Simulation summary

- LaNbN2Br2 (No. 25): PBE+D3(BJ) cell length a 3.678 Å, unit-cell parameter b 4.033 Å, unit-cell parameter c 9.126 Å, crystallographic density Dx 5.148 g cm⁻³, average nearest-neighbor distance 2.367 Å